## Sr2Zr3O8 (space group C2/m)
HSE06 results
theoretical band gap Eg: 5.56 eV

## Au6Mg5Cu3 (space group Amm2)
r2SCAN results
average distance between Cu and its 10 nearest neighbours: 2.792 Å

## PbCdZn2Se4 (space group I-4)
HISS results
theoretical min. direct gap: 2.807 eV

## NaCl-type GaTe, (001) face, slab thickness = 17.4 Å
HSE06 results
electronic density of states near the Fermi level (within about 0.2 eV): 0.312 states/eV per atom

## In4NP2As (space group P1), Pb_In (site 3 of 4), 1 out of 16
HSEsol results
remark: doubtful: the moment doesn't fit the electron count, so bands are partly filled on this k-mesh
theoretical widest band gap in the vicinity of the Fermi level: 0.876 eV
theoretical electronic gap between occupied and empty levels: 0.000 eV
M_tot per cell: 0.500 μB
maximum local spin moment: 0.127 μB

## Mg6YSc3Co4 (space group Cm)
PBEsol results
atomic volume: 19.3 Å³ per atom

## BaIrGe (space group P4/nmm), Si_Ge, 1 out of 16
PBEsol results
ΔE_sub: -0.49 eV

## Ca8Bi3AsO2 (space group Amm2)
SevenNet-l3i5+D3(BJ) (machine-learned potential) results
atomic volume: 25.2 Å³ per atom

## fluorite-type CoSi2
optB88-vdW results
electronic density of states near the Fermi level (within about 0.4 eV): 0.396 states/eV per atom

## MgZnO2 (space group P4/nmm), (100) face, slab thickness = 7.5 Å
SevenNet-0 (machine-learned potential) results
γ_surf: 1.83 J/m^2

## Hf3ZrPd4Cu4In4 (space group P-43m)
PBEsol results
ΔEf: -0.48 eV/atom

## Fe4CoAl (space group P4/mmm), Al_Fe⁰ (14-fold site), 24-atom supercell, referenced to the pure elements
r2SCAN results
formation energy E_f: -0.10 eV

## Ga2Sn2Bi (space group P4/mbm), (100) face, slab thickness = 8.6 Å
LDA results
electronic density of states near the Fermi level (within about 0.2 eV): 0.462 states/eV per atom

## Y3TiGa12 (space group P4/mmm), N_i⁰, 32-atom supercell, referenced to the pure elements
r2SCAN+D3(BJ) results
formation energy E_f: 0.52 eV

## Y6Zn3Si2Ge (space group C2/m)
r2SCAN results
speed of sound (shear waves, polycrystal): 2.565 km s⁻¹
ΘD (elastic): 303.9 K

## Au2Cu3Al2, (001) film, about 13 Å thick (on the ordered crystal's own axes), with Si for the outermost Al
PBEsol results
electron work function: 5.11 eV